TlGa4AsP4 (space group I-4)
functional: an optimally tuned hybrid (PBE-based)
tuned amount of Fock exchange in the short range: 25.4 %
Wannier function spread (tuning orbital): 3.66 Å²

scheelite strontium tungstate
functional: an optimally tuned hybrid (PBE-based)
tuned amount of Fock exchange in the short range: 25.4 %
Wannier function spread (tuning orbital): 1.08 Å²

TlSr2TaO6 (space group P21/c)
functional: an optimally tuned hybrid (PBE-based)
tuned amount of Fock exchange in the short range: 22.3 %
Wannier function spread (tuning orbital): 1.25 Å²

Mg3BeSe4 (space group I-42m)
functional: an optimally tuned hybrid (PBE-based)
tuned amount of Fock exchange in the short range: 42.0 %
Wannier function spread (tuning orbital): 2.21 Å²